First-principles data

Formula; Space group; Case; Functional; Remark; Result
Na2Cu2ZrS4; C2/m; (001) surface, 6.5 Å film; vdW-DF-cx; doubtful: the gap is so narrow that the bands may be crossed or inverted; calculated E_g^dir 0.129 eV
monoclinic SrMg7Al5; Cm, #8; neutral magnesium-on-aluminum antisite defect (Mg_Al) (12-fold site), 26-atom supercell; rSCAN; -; DOS within ~0.4 eV of E_F 0.362 states/eV per atom
monoclinic Zr3TaPt2Ge4; Cm, #8; -; r2SCAN; -; bulk modulus 165 GPa
Mn3Fe4; C2/m; (110) surface, 7.6 Å film; HSE06; -; net magnetic moment μ 2.93 μB per atom